First-principles data

PBE+D3 run on ZnSeO3 (Pnma, no. 62) (remark: doubtful: it includes the strain energy of another functional's geometry) finished: E_form = -1.09 eV atom⁻¹; vs measured: ZnSeO3 (phase not stated): formation enthalpy -155.9 kcal/mol (298 K)
SevenNet-l3i5+D3(BJ) (machine-learned potential) run on H8AsPF2 (Cm) finished: E_form = -0.37 eV atom⁻¹
SevenNet-l3i5 (machine-learned potential) run on Al3CuNi (P3m1, no. 156) finished: E_form = -0.43 eV atom⁻¹
DFT (PBE) run on Sn3Ge3P5N3 (P-6, no. 174) (remark: doubtful: it includes the strain energy of another functional's geometry) finished: E_form = 0.41 eV atom⁻¹
DFT (PBEsol) run on MnGe (P213) finished: E_form = -0.19 eV atom⁻¹
DFT (LDA) run on half-Heusler NiMnAs (remark: doubtful: it includes the strain energy of another functional's geometry) finished: E_form = -0.03 eV atom⁻¹
rev-vdW-DF2 run on CrOCl (Pmmn, no. 59), 2D form, 1 layer thick finished: E_form = -1.69 eV atom⁻¹
PET-OMat-S+D3(BJ) (machine-learned potential) run on PTeAsSe2 (Cm, no. 8), 2D form, 1 layer thick finished: E_form = 0.09 eV atom⁻¹
PET-OMat-S (machine-learned potential) run on GaInAsSb (R3m, no. 160) finished: E_form = -0.12 eV atom⁻¹
SevenNet-0+D3(BJ) (machine-learned potential) run on SnPbSr6O2 (P4/mmm, no. 123) finished: E_form = -1.61 eV atom⁻¹
DFT (LDA) run on In8P3As2Sb3 (Pm, no. 6) (remark: doubtful: it includes the strain energy of another functional's geometry) finished: E_form = -0.11 eV atom⁻¹
DFT (PBEsol) run on PtSc2Li (Fm-3m, no. 225) finished: E_form = -0.71 eV atom⁻¹
DFT (PBEsol) run on Rb2ClI (P4/mmm, no. 123) finished: E_form = -1.77 eV atom⁻¹
MACE-MPA-0 (machine-learned potential) run on Nb2Y3La3O14 (C2, no. 5) finished: E_form = -3.44 eV atom⁻¹
DFT (PBEsol) run on orthorhombic ZnGeN2 (remark: doubtful: it includes the strain energy of another functional's geometry) finished: E_form = -0.32 eV atom⁻¹
PBE+D3(BJ) run on VAsO5 (Pmn2_1, no. 31) finished: E_form = -1.56 eV atom⁻¹
DFT (r2SCAN) run on PbFCl (P6_3/mmc, no. 194) finished: E_form = -1.96 eV atom⁻¹; vs measured: PbFCl (P4/nmm): formation enthalpy -1.847 eV/atom (298 K)
SCAN run on Cd6S5Se (Cm) (remark: doubtful: it includes the strain energy of another functional's geometry) finished: E_form = -0.76 eV atom⁻¹
DFT (PBEsol) run on NiPdGe2 (Pmc2_1, no. 26) finished: E_form = -0.44 eV atom⁻¹
MACE-MPA-0 (machine-learned potential) run on Al2Mo3Nb3 (Pmm2, no. 25) finished: E_form = -0.22 eV atom⁻¹
DFT (r2SCAN) run on 3R-MoTe2, 2D form, 1 layer thick (remark: doubtful: it includes the strain energy of another functional's geometry) finished: E_form = -0.29 eV atom⁻¹
DFT (r2SCAN) run on KRbNiO2 (Cmcm) (remark: doubtful: it includes the strain energy of another functional's geometry) finished: E_form = -1.30 eV atom⁻¹
PET-OMAD-S+D3(BJ) (machine-learned potential) run on wurtzite ZnS (P63mc) finished: E_form = -0.87 eV atom⁻¹; vs measured: ZnS (sphalerite, F-43m): formation enthalpy -202.9 kJ/mol (298 K)
DFT (PBE) run on Cs2InBiBrCl5 (I4mm) finished: E_form = -1.44 eV atom⁻¹